DFT results

With DFT-r2SCAN, we obtain for Mg2YSbO6 in No. 146 (+2.4% shear strain between [0001] and [1-100]) a strain energy of 1.853 meV per atom and a shear stress component of 2.094 GPa.

Calculations on ordered Sn0.4Ge0.6Te in No. 71 with DFT-r2SCAN yield a V/N of 28.9 Å³ per atom.

With DFT-HSE06, we obtain for Ga5N2PAs2 in No. 160 a calculated band gap E_g of 0.00 eV.

Calculations on Ru2Si in Fm-3m with TPSS (remark: doubtful: it includes the strain energy of another functional's geometry) yield a ΔH_f of -0.05 eV/atom.